crystal & space group & functional & remark & ΔE_f [eV atom⁻¹] \\
\hline
MgRhY & No. 62 & DFT (LDA) & doubtful: it includes the strain energy of another functional's geometry & -0.62 \\
CoZnSn & Ama2 & DFT-r2SCAN & doubtful: a missing or small moment may come from starting with too little spin, or none & 0.06 \\
Bi2Cs5Cu & No. 166 & rev-vdW-DF2 & doubtful: it includes the strain energy of another functional's geometry & -0.35 \\
Rh3Ni7 & C2/m & DFT-PBEsol & - & 0.05 \\
RhRuSi2Sr2 & No. 115 & DFT-HSE06 & doubtful: it relaxed to a cell whose proportions differ from the given one's by over 8% & -0.81 \\
FeO6RuSr & No. 149 & DFT-r2SCAN & - & -1.70 \\
AlNbO4 & C2/c & DFT-r2SCAN & - & -3.03 \\
O4TaTb & No. 15 & DFT-PBEsol & - & -3.27 \\
VMoIr10 & Imm2 & DFT-HSE06 & doubtful: it includes the strain energy of another functional's geometry & -0.26 \\
TaW6 & R-3 & OFR2 & doubtful: it includes the strain energy of another functional's geometry & -0.05 \\
Ga2LaMgNi2 & No. 164 & PET-OMat-S (machine-learned potential) & - & -0.48 \\
Al4HfTi2 & No. 139 & SOGGA & - & -0.39 \\